According to HSE06 on r2SCAN geometries, Cl on C's site at the Si core of the Frank partial of vacancy type in hexagonal SiC (space group P63mc) (polytype 4H, Burgers vector b = 1/4[0001], line sense ⟨11-20⟩, fault lying in (0001), best core structure located, defects 12.3 Å apart along the core) (remark: the same calculation in r2SCAN missed its lab check in Si; an electronic state is unsure) has a binding energy to the dislocation (positive if they attract, Fermi level at mid-gap, charge +1 at the core and +3 in the bulk) of 2.80 eV, a binding energy to the dislocation (positive if they attract, charge +3) of 1.72 eV and a binding energy to the dislocation (positive if they attract, charge +1) of 3.73 eV.
According to B3LYP-D4/C-PCM with no outer waters, aqueous [Ti(C3H5O3)(OH)(H2O)3]²⁺ (distorted octahedral, singlet, ligand bound by 1 alcohol O and 1 carboxyl O, protonated at carboxyl O; ligand, in any protonation state: L-lactate) has a bond length from Ti to the ligand's alcohol O of 1.798 Å, a bond length from Ti to the ligand's carboxyl O of 2.169 Å, a bond length from Ti to hydroxide of 1.754 Å, a shortest bond length from Ti to water of 2.066 Å and a longest bond length from Ti to water of 2.089 Å.
At the DD-r2SCAN level, the Sn_Ga–V_Ga pair in monoclinic InGaZnO4 (space group P2/m) (cation-ordered structure, total magnetic moment 2 μB for q = 0 and 1 μB for q = -1) (remark: one charge is never the lowest (negative U); the spin is unsure) shows a mass-weighted displacement ΔQ between the charge states (0/-1) of 3.58 amu^½ Å and a largest displacement of an atom between the charge states (0/-1) of 0.28 Å.
According to r2SCAN+rVV10, a parallel bilayer of Bi2Se3 in AbCaB AbCaB stacking (stacking order: bottom → top, anions: uppercase) has an interlayer spacing between the facing atomic planes of 3.014 Å, an interlayer shear mode of rigid layers of 9.1 cm-1 and an interlayer breathing mode of rigid layers of 19.0 cm-1.
According to r2SCAN on r2SCAN+rVV10 geometries, a C atom (bonded to 3 H and N; C-N 1.46 Å; one of 2 alike) of intact adsorbed SiMe2(NMe2)2 on bare monoclinic HfO2(001) (coverage 0.95 per nm²) (remark: the surface is metastable, as it has a lower form; a bond of the surface opens) has a Bader charge of C (ground state) of 0.34 e, a Bader charge of C (with the core hole, counting its charge) of -0.72 e, an adsorbate's gain of Bader electrons with the core hole (which overstates the charge transfer) of 0.08 and a range of the initial-state C 1s shifts over the like atoms (highest less lowest) of 0.08 eV.
According to PBEsol ΔSCF on r2SCAN+rVV10 geometries, an F atom (in a molecule with no bond to the surface; bonded to H; accepting 2 H bonds from O, donating an H bond to O) of intact adsorbed HF on hydroxylated α-Al2O3(0001) surface with 15.3 bridging OH groups per nm² (areal coverage of 0.73 per square nanometer) (remark: not checked against measurements) has a core-level F 1s binding-energy shift (relative to F bonded to H in gaseous HF) of -4.58 eV.
At the GGA-PBEsol level, the band of the Si-H stretch of SiH bonded to two Cl and Si (one mode per cell) at the reacting site after the step SiHCl3(g) → SiHCl2* + Cl* (at two neighbouring top atoms (bare Si and bare Si)) on otherwise H-terminated Si(111) (A_cell = 1.2 nm²) (remark: not checked against measurements; the product may have lower forms; rough, from few k-points) shows an infrared intensity (per cell, summed over both in-plane directions) of 92 km/mol.
According to r²SCAN, diffusion of the pair of substitutional Mo and a vacancy on Ni sites along the (110) twin boundary in MnP-type NiSi (remark: not checked against measurements) has a segregation energy from the same defect in bulk NiSi (negative if bound) of -0.96 eV.